Computed values

* Zn- and W-codoped o-ZrO<sub>2</sub> (Pca2₁), Zn at 3.12% and W at 3.12% of the cation sublattice, stress-free, one quasi-random Zr30ZnWO64 cell: LDA mean static permittivity (at fixed strain) 25.5, static permittivity along the long axis a (at fixed strain) 22.0, static permittivity along b (at fixed strain) 27.8, static permittivity along the polar axis c (at fixed strain) 26.7
* gaseous IrH2F⁺, doublet, cation of: fluorodihydridoiridium: B2GP-PLYP-D3(BJ)//ωB97X-D3(BJ) electronic energy of the quartet relative to the doublet 0.53 eV